Simulation summary

| formula | symmetry | case | theory | remark | result |
|---|---|---|---|---|---|
| monoclinic Pd4CuIn | C2/m | neutral Va_Pd center (next to 3 Cu, 2 In and 7 Pd), 36-atom supercell | r²SCAN | - | average displacement of first-nearest-neighbor atoms away from the defect site -0.033 Å; maximum host-atom displacement 0.116 Å |
| SrCa2YPt | P4/mmm | neutral Ca-on-Y antisite, 30-atom cell | r²SCAN | - | average displacement of first-nearest-neighbor atoms away from the defect site 0.060 Å; maximum host-atom displacement 0.060 Å |
| Sr3RhIn3Sn2 | P31m | neutral In vacancy, 27-atom cell | r²SCAN | - | average displacement of first-nearest-neighbor atoms away from the defect site 0.079 Å; maximum host-atom displacement 0.273 Å |
| ScMnRuSi2 | I-4m2 | neutral Si vacancy, 25-atom cell | r²SCAN | - | average displacement of first-nearest-neighbor atoms away from the defect site -0.132 Å; maximum host-atom displacement 0.206 Å |
| rhombohedral In2GaN3 | R3 | neutral Va_In center (site 1 of 2), 24-atom supercell | r²SCAN | - | average displacement of first-nearest-neighbor atoms away from the defect site 0.307 Å; maximum host-atom displacement 0.378 Å |
| rhombohedral ordered Hf0.5Ti0.5N | R-3m | neutral Va_Hf center, 28-atom supercell | r²SCAN | - | average displacement of first-nearest-neighbor atoms away from the defect site 0.072 Å; maximum host-atom displacement 0.149 Å |
| NaAgIn2Te4 | I-4 | neutral Na-on-Ag antisite, 32-atom cell | r²SCAN | - | average displacement of first-nearest-neighbor atoms away from the defect site 0.153 Å; maximum host-atom displacement 0.160 Å |
| trigonal Na2MoF6 | P-31m | neutral Mo_Na center, 27-atom supercell | r²SCAN | - | average displacement of first-nearest-neighbor atoms away from the defect site -0.209 Å; maximum host-atom displacement 0.251 Å |
| tetragonal Ba2Zn3In4Sn | P-4m2 | neutral Va_Zn center (5-fold site), 30-atom supercell | r²SCAN | - | average displacement of first-nearest-neighbor atoms away from the defect site -0.439 Å; maximum host-atom displacement 2.399 Å |
| HgZn5Te6 | P-4m2 | neutral Te vacancy (site 2 of 3), 24-atom cell | r²SCAN | - | average displacement of first-nearest-neighbor atoms away from the defect site -0.041 Å; maximum host-atom displacement 1.007 Å |
| tetragonal La2Ir3RhGe4 | P-4m2 | neutral Rh_Ge center (site 1 of 3), 30-atom supercell | r²SCAN | - | average displacement of first-nearest-neighbor atoms away from the defect site 0.061 Å; maximum host-atom displacement 0.115 Å |
| rhombohedral Ti4SnTe8 | R-3m | neutral Va_Ti center (site 2 of 2), 26-atom supercell | r²SCAN | - | average displacement of first-nearest-neighbor atoms away from the defect site 0.028 Å; maximum host-atom displacement 0.207 Å |
| trigonal TiWCo8Al2 | P3m1 | neutral Va_Co center (site 4 of 4), 36-atom supercell | r²SCAN | - | average displacement of first-nearest-neighbor atoms away from the defect site -0.058 Å; maximum host-atom displacement 0.305 Å |
| tetragonal Zr5BN4 | I4/m | neutral Va_Zr center (next to 1 B and 5 N), 30-atom supercell | r²SCAN | - | average displacement of first-nearest-neighbor atoms away from the defect site 0.115 Å; maximum host-atom displacement 0.149 Å |
| tetragonal PdNiGe | P4/nmm | neutral Ge_Pd center, 24-atom supercell | r²SCAN | doubtful: the result may have an error that comes from the set-up or the analysis | average displacement of first-nearest-neighbor atoms away from the defect site 0.041 Å |
| orthorhombic InAl3PAs3 | Pmm2 | neutral P_In center, 32-atom supercell | HSE | - | average displacement of first-nearest-neighbor atoms away from the defect site -0.081 Å; maximum host-atom displacement 0.112 Å |
| monoclinic Ge7Si2C3 | Cm | neutral Va_Si center (site 2 of 2), 36-atom supercell | r²SCAN | - | average displacement of first-nearest-neighbor atoms away from the defect site -0.204 Å; maximum host-atom displacement 0.346 Å |
| cubic ordered W0.875Mo0.125 | Im-3m | neutral Va_W center (next to 8 W), 32-atom supercell | r²SCAN | - | average displacement of first-nearest-neighbor atoms away from the defect site -0.025 Å; maximum host-atom displacement 0.026 Å |
| tetragonal Fe5Al3B2 | P4/mbm | neutral Va_Al center (15-fold site), 40-atom supercell | r²SCAN | - | average displacement of first-nearest-neighbor atoms away from the defect site -0.033 Å; maximum host-atom displacement 0.117 Å |
| Ta2W3Mo2 | C2/m | neutral W vacancy (8-fold site), 28-atom cell | r²SCAN | - | average displacement of first-nearest-neighbor atoms away from the defect site -0.047 Å; maximum host-atom displacement 0.099 Å |
| Pd4NiCuSn2 | Pmmm | neutral Sn vacancy, 32-atom cell | r²SCAN | - | average displacement of first-nearest-neighbor atoms away from the defect site -0.037 Å; maximum host-atom displacement 0.171 Å |
| monoclinic TaNbO5 | Cc | neutral Va_Nb center, 28-atom supercell | HSE | - | average displacement of first-nearest-neighbor atoms away from the defect site -0.183 Å; maximum host-atom displacement 0.906 Å |
| tetragonal Ru2CoCu2Al5 | P4mm | neutral Al_Ru center (next to 8 Al, 1 Co and 5 Ru), 40-atom supercell | r²SCAN | - | average displacement of first-nearest-neighbor atoms away from the defect site 0.048 Å; maximum host-atom displacement 0.190 Å |
| tetragonal ordered Ge0.5Si2.5N4 | I-4 | neutral Va_Si center (site 1 of 2), 28-atom supercell | HSE | - | average displacement of first-nearest-neighbor atoms away from the defect site 0.124 Å; maximum host-atom displacement 0.190 Å |
| orthorhombic Sc2NiAl | Pmm2 | neutral Va_Ni center, 32-atom supercell | r²SCAN | doubtful: the result may have an error that comes from the set-up or the analysis | average displacement of first-nearest-neighbor atoms away from the defect site 0.011 Å |
| SrSn2Se3 | P-3m1 | neutral Se vacancy (next to 6 Sn), 24-atom cell | r²SCAN | - | average displacement of first-nearest-neighbor atoms away from the defect site -0.107 Å; maximum host-atom displacement 0.548 Å |
| tetragonal KSb4F13 | I-4 | neutral Va_Sb center, 36-atom supercell | HSE | - | average displacement of first-nearest-neighbor atoms away from the defect site 0.895 Å; maximum host-atom displacement 1.817 Å |
| monoclinic Sc3In3Ga2N8 | C2/m | neutral Ga_In center (site 1 of 2), 48-atom supercell | r²SCAN | - | average displacement of first-nearest-neighbor atoms away from the defect site -0.089 Å; maximum host-atom displacement 0.110 Å |
| cubic Ta3Ni | Pm-3n | neutral Va_Ni center, 32-atom supercell | r²SCAN | - | average displacement of first-nearest-neighbor atoms away from the defect site 0.001 Å; maximum host-atom displacement 0.022 Å |
| tetragonal SrCoRuGe2 | I-4m2 | neutral Va_Co center, 25-atom supercell | r²SCAN | - | average displacement of first-nearest-neighbor atoms away from the defect site 0.040 Å; maximum host-atom displacement 0.086 Å |
| YScRhPt | P4mm | neutral Sc vacancy, 32-atom cell | r²SCAN | - | average displacement of first-nearest-neighbor atoms away from the defect site 0.089 Å; maximum host-atom displacement 0.275 Å |
| monoclinic ordered Ge0.9375Si0.0625 | Cm | neutral Va_Si center, 64-atom supercell | r²SCAN | - | average displacement of first-nearest-neighbor atoms away from the defect site -0.345 Å; maximum host-atom displacement 0.496 Å |